compound	space group	case	theory	remark	result
orthorhombic ScGaAlN₃(010) surface	Imm2	8.7 Å film	RPBE	doubtful: it includes the strain energy of another functional's geometry	specific surface energy 0.64 J m⁻²
monoclinic HfZr₂Ti₂N₅	C2/m	-	SCAN	-	DOS near EF (about ±0.4 eV) 0.388 states/eV per atom
NiAgIn	P3m1	(11-20) surface, 4.4 Å film	GGA-PBEsol	-	DOS near EF (about ±0.2 eV) 0.655 states/eV per atom
SnGe4Si	Imm2	(100) surface, 6.1 Å film, hydrogen-capped	GGA-PBEsol	-	E_vac − E_VBM 4.57 eV
orthorhombic ZrNiSi₂(100) surface	Pmn2₁	3.9 Å film	GGA-PBEsol	-	work function φ 4.43 eV
rhombohedral GeBiSbSe₄	R3m	-	rev-vdW-DF2	-	directional harmonic mean hole mass ⟨1/mh*⟩⁻¹ 0.290 m0
tetragonal ordered Mg₀.₅Zn₀.₅Se(110) surface	P4/mmm	8.2 Å film	GGA-PBE	-	average nearest-neighbor distance 2.647 angstrom; height difference between the highest and lowest nuclei in the film 5.702 angstrom; shortest interatomic distance d_min 2.545 angstrom
SnGe2SeTe2	P3m1	S substituting for Te (3-fold site), 1 in 8	HSE06@PBE	-	calculated max. energy gap near EF 0.578 eV; calculated HOMO-LUMO energy gap ΔEHL 0.578 eV